- O2 adsorbed on O-precovered Ru(0001) with 11.8 O atoms per nm², A = 1.02 nm²: rev-vdW-DF2 (remark: this method missed its lab check on clean surfaces) adsorption energy (negative if bound) -1.07 eV
- RuCp2 adsorbed on bare β-Ga2O3(010), molecular adsorbate, areal density 0.73 nm⁻²: HSE06-D3//r²SCAN+rVV10 (remark: not checked against measurements; the surface is metastable, as it has a lower form) adsorption energy (negative if bound) -1.23 eV
- RuCp2 adsorbed on α-cristobalite SiO2(101) with 4.9 F per nm², molecular adsorbate, areal density 0.61 nm⁻²: HSE06-D3//r²SCAN+rVV10 (remark: not checked against measurements) adsorption energy (negative if bound) -0.49 eV
- PH3 on the bare (10-10) surface of wurtzite ZnO, molecular adsorbate, areal density 0.75 nm⁻²: rev-vdW-DF2//r²SCAN+rVV10 (remark: not checked against measurements) adsorption energy (negative if bound) -0.94 eV
- NO* on Al/Ir-terminated IrAl(110): optB88-vdW//rev-vdW-DF2 (remark: the same calculation in rev-vdW-DF2 missed its lab check) adsorption energy (negative if bound) -1.91 eV, formation energy (against NH3(g), H2O(g) and H2(g)) 2.19 eV
- BuNH2 adsorbed on β-Si3N4(0001) with 6.0 F and 6.0 NH per nm², molecular adsorbate, areal density 0.67 nm⁻²: ωB97M-V//r²SCAN+rVV10 (remark: not checked against measurements) adsorption energy (negative if bound) -0.64 eV
- WCl5 adsorbed on Cl-terminated Si(100)-(2×1) with one Cl per dimer atom, molecular adsorbate, areal density 0.85 nm⁻²: rev-vdW-DF2//r²SCAN+rVV10 (remark: not checked against measurements) adsorption energy (negative if bound) -0.35 eV
- ZnCl2 adsorbed on Zn-precovered Rh(111) with 11.9 Zn atoms per nm², A = 1.01 nm²: r²SCAN+rVV10//rev-vdW-DF2 (remark: the same calculation in rev-vdW-DF2 missed its lab check on clean surfaces; the surface itself rearranges; an adsorbed state may be short-lived; the slab's lower magnetic state isn't used) adsorption energy (negative if bound) -3.40 eV
- O* on a-Al2O3, OH density 7.2 nm⁻², surface coverage 0.90 /nm²: RPBE-D3//r²SCAN+rVV10 (remark: not checked against measurements; one small patch, and a learned potential made the glass; the surface is metastable, as it has a lower form; at best metastable, as a reacted form is lower in r2SCAN+rVV10; a bond of the surface opens) adsorption energy (negative if bound) -1.75 eV, adsorption energy (against half a free O2 molecule) 1.15 eV
- BCl3 on the clean bixbyite In2O3(111) surface, molecular adsorbate, areal density 0.56 nm⁻²: HSE06-D3//r²SCAN+rVV10 (remark: not checked against measurements; at best metastable, as a reacted form is lower in r2SCAN+rVV10) adsorption energy (negative if bound) -2.72 eV
- PtF2 on the Si-terminated PtSi(011) surface (axes b < a < c): rev-vdW-DF2 (remark: this method missed its lab check; some starts fell apart, so it may be short-lived) adsorption energy (negative if bound) -3.46 eV, formation energy (against Pt(s), HF(g) and H2(g)) 1.12 eV
- AlMeCl2 adsorbed on Ir(111), with a quarter layer of O in fcc hollows (2×2), molecular adsorbate, areal density 0.98 nm⁻²: vdW-DF2 (remark: not checked against measurements; counts from the monomer, though the vapour can be largely dimers; at best metastable, as a reacted form is lower in r2SCAN+rVV10) adsorption energy (negative if bound) -1.57 eV
- Al(CH3)2I adsorbed on Al-terminated Al3Ti(110): RPBE//rev-vdW-DF2 (remark: the same calculation in rev-vdW-DF2 missed its lab check; an adsorbate has partly split; some starts fell apart, so it may be short-lived) adsorption energy (negative if bound) -0.38 eV, formation energy (against Al(s), CH4(g), HI(g) and H2(g)) -0.04 eV
- HNMe2 adsorbed on a free monolayer of MoS2, with one top S in 16 missing, coverage 0.72 per nm², intact: rev-vdW-DF2//r²SCAN+rVV10 (remark: not checked against measurements) adsorption energy (negative if bound) -0.38 eV
- atomic I adsorbed on Si-terminated MnP-type RhSi(011) (axes b < a < c): rev-vdW-DF2 (remark: this method missed its lab check) adsorption energy (negative if bound) -2.57 eV, formation energy (against HI(g) and H2(g)) -1.44 eV
- Cl adatom on NH2/H-terminated AlN(10-10) (one NH2 per top Al, one H per top N), surface coverage 1.08 /nm²: rev-vdW-DF2//r²SCAN+rVV10 (remark: not checked against measurements) adsorption energy (negative if bound) -1.71 eV, adsorption energy (against half a free Cl2 molecule) -0.29 eV
- SiF2(CH3)2/Mo(110): rev-vdW-DF2 (remark: this method missed its lab check) adsorption energy (negative if bound) -0.45 eV, formation energy (against CH4(g), SiH4(g), HF(g) and H2(g)) -2.78 eV
- SiBr4 on clean NiAl(110), molecular adsorbate, areal density 1.08 nm⁻²: r²SCAN+rVV10 (remark: this method missed its lab check; at best metastable, as a reacted form is lower in r2SCAN+rVV10) adsorption energy (negative if bound) -0.47 eV
- NH3 adsorbed on bare TiN(111), ending in Ti, coverage 1.08 per nm², intact: rev-vdW-DF2 (remark: the same calculation in r2SCAN+rVV10 missed its lab check) adsorption energy (negative if bound) -1.12 eV
- HfI4 precursor or reactant on an unpassivated α-MoO3(010) surface, molecular adsorbate, areal density 0.77 nm⁻²: HSE06-D3//r²SCAN+rVV10 (remark: not checked against measurements; the gap nearly closes, so it's sensitive to the cell and method; at best metastable, as a reacted form is lower in r2SCAN+rVV10) adsorption energy (negative if bound) -0.79 eV
- atomic Cl adsorbed on chlorinated rutile TiO2(110), with 2.6 terminal Cl and 2.6 bridging Cl per nm², surface coverage 0.87 /nm²: HSE06-D3//r²SCAN+rVV10 (remark: not checked against measurements; depends on the slab's thickness; a bond of the surface opens) adsorption energy (negative if bound) -1.22 eV, adsorption energy (against half a free Cl2 molecule) 0.10 eV
- NH3 adsorbed on bare NiSi(010), in the setting Pnma, whose b is the shortest axis, coverage 0.89 per nm², intact: vdW-DF2 (remark: not checked against measurements; the thin slab distorts; the surface is metastable, as it has a lower form) adsorption energy (negative if bound) -0.74 eV
- SiH2 adsorbed on the fluorinated m-HfO2(-111) surface with a surface F density of 18.3 nm⁻², molecular adsorbate, areal density 0.76 nm⁻²: RPBE-D3//r²SCAN+rVV10 (remark: not checked against measurements; the surface is metastable, as it has a lower form; a bond of the surface opens) adsorption energy (negative if bound) -1.12 eV
- F adatom on Cu(111): optB88-vdW//rev-vdW-DF2 (remark: the same calculation in rev-vdW-DF2 missed its lab check) adsorption energy (negative if bound) -4.05 eV, formation energy (against HF(g) and H2(g)) -0.25 eV
- W(CO)6 adsorbed on Cl-terminated Ge(100)-(2×1) with one Cl per dimer atom, molecular adsorbate, areal density 0.78 nm⁻²: RPBE-D3//r²SCAN+rVV10 (remark: not checked against measurements) adsorption energy (negative if bound) -0.32 eV
- RuO4 adsorbed on the fluorinated m-ZrO2(-111) surface with a surface F density of 18.0 nm⁻², molecular adsorbate, areal density 0.75 nm⁻²: ωB97M-V//r²SCAN+rVV10 (remark: not checked against measurements; the surface is metastable, as it has a lower form) adsorption energy (negative if bound) -0.67 eV
- CO on the rutile SnO2(110) facet, hydroxylated with 4.7 terminal and 4.7 bridging OH per nm², molecular adsorbate, areal density 0.78 nm⁻²: HSE06-D3//r²SCAN+rVV10 (remark: not checked against measurements; depends on the slab's thickness) adsorption energy (negative if bound) -0.23 eV